crystal  case  method  remark  result
free-standing (111) slab of polar orthorhombic (Pca21) ZrO2 with 5 cation layers  polar axis: c, biaxial strain: -3%, adsorbates: none, face labels: by as-cut polarization  r²SCAN+rVV10  not checked against measurements; the film left that phase as it relaxed, and what it became depends on the search  half the slab's total excess 2D stress along the 6.96 Å lattice vector (tensile positive) 7.93 N/m; half the slab's total excess 2D stress perpendicular to the 6.96 Å lattice vector (tensile positive) 12.22 N/m; magnitude of the excess stress σ_xy per face (x along the 6.96 Å cell edge) 0.69 N/m
amorphous gallium-zinc oxide (2:1 Ga:Zn)  O atom (bonded to 3 Ga; 2.91 Å from the defect) at an O vacancy (charge 0; the missing O was bonded to 3 Ga; nearest metals Ga at 1.4 Å, Ga at 1.6 Å, Ga at 2.3 Å, Ga at 3.4 Å and Zn at 3.4 Å)  r²SCAN  not checked against measurements; a learned potential made the glass; with the core hole its sign may differ  initial-state chemical shift of the O 1s binding energy from its mean in the defect-free film -0.19 eV; ΔE_B(O 1s, initial state) with respect to the same site in the defect-free cell -0.09 eV
a-TiO2 (4.1 OH/nm²)  reaction O-H* + Hf(NMe2)4 → O-Hf(NMe2)3* + HNMe2 (Hf(NMe2)4 = tetrakis(dimethylamido)hafnium), 1.46 nm² surface unit cell, gas-phase pressure of 10 Pa  transition-state theory on HSE06-D3(BJ)//r²SCAN+rVV10  not checked against measurements; one patch of a glass that a learned potential made  Arrhenius activation energy of the gaseous product's desorption step, 250 °C 1.25 eV; log10 k_des (k_des in s⁻¹) for the gaseous product at 250 °C 6.0
oxygen vacancy with 2 incorporated hydrogen atoms near the interface of amorphous Al2O3 on amorphous InGa3Zn2O8  depth in a-InGa3Zn2O8 = 0.8 Å, relative to interface 2  r²SCAN  one site in one model; the passivant doesn't stay bonded at the defect; this method missed its lab check  O-H bond length, charge state +4 0.986 Å; harmonic O-H stretch frequency at charge +4 3324 1/cm; O-H stretch wavenumber with anharmonic correction, charge +4 3019 1/cm; harmonic O–deuterium stretch wavenumber, q = +4 2420 1/cm; O-D stretch frequency including anharmonicity, defect charge +4 2261 1/cm